| Formula | Space group | Functional | Mass density [g/cc] | ΔE vs. competing phases [meV/atom] | Cohesive energy E$_c$ [eV/atom] | experimental value |
|---|---|---|---|---|---|---|
| 4H-ZnS | - | r²SCAN | 4.13 | -598 | 3.19 | ZnS (hexagonal, P63mc): density = 4.09 g/cm³; ZnS (phase not stated): cohesive energy = 147 kcal/mol, or 3.19 eV per atom (four-coordinate structure) |
| BeAl$_2$Ge$_2$O$_8$ | #142 | r²SCAN | 4.63 | 18 | 5.75 | - |